Calculated properties

compound  symmetry  system  functional  result  experimental value
orthorhombic V2O5  Pmmn, no. 59  (100) surface, 7.1 Å film  DFT (LDA)  electron affinity χ 6.00 eV  V2O5 (Pmmn): electron affinity 6.46 eV
γ-TiAl  P4/mmm, no. 123  Zr incorporated on the Ti sublattice (Zr_Ti), 1 in 16  DFT (r2SCAN)  unit-cell parameter a 2.828 angstrom; c-axis lattice parameter 4.067 angstrom; mean distance between the dopant and its 12 nearest neighbours 2.888 angstrom; per-atom volume change ΔV/V_0 1.284 %  -